| Formula | Case | Method | Remark | Calculated band gap of the undoped host [eV] |
|---|---|---|---|---|
| 2H-WSe$_2$ (P63/mmc) with a substitutional Sb_Se density of 3.2×10²⁰ cm⁻³ (1% of the Se sublattice) | bulk layered host at its undoped r2SCAN+rVV10 lattice constants, regularly spaced neutral dopants, without spin-orbit effects | r2SCAN on r2SCAN+rVV10 geometries | not checked against measurements | 1.136 |
| boron-doped R3m InGaZnO$_4$ with a dopant concentration of 1.4×10²¹ cm⁻³ (11.1% of the zinc sites) | non-SOC calculation, crystal with distinct Ga and Zn layers, ordered array of charge-neutral dopants, local symmetry C$_s$, undoped lattice constants from r2SCAN | HSE06 on r2SCAN geometries | not checked against measurements | 2.995 |
| InAs (F-43m) with Ca on 6.25% of the In sites (1.1×10²¹ cm⁻³) | periodic array of neutral dopants, at the undoped r2SCAN+rVV10 lattice, no spin-orbit coupling | TASK on r2SCAN geometries | not checked against measurements | 0.654 |
| InGaZnO$_4$ (R3m) doped with silicon to 4.9×10²⁰ atoms/cm³ (4% of the gallium sites) | periodically doped crystal, Ga and Zn segregated by layer, neutral dopants, cell held at the pristine r2SCAN size and shape, no spin-orbit interaction | TASK on r2SCAN geometries | not checked against measurements | 2.669 |
| anatase TiO2 (I41/amd) with Si on 3.12% of the Ti sites (9.1×10²⁰ cm⁻³) | periodic array of neutral dopants, at the undoped r2SCAN lattice, no spin-orbit coupling | r2SCAN meta-GGA | not checked against measurements | 2.548 |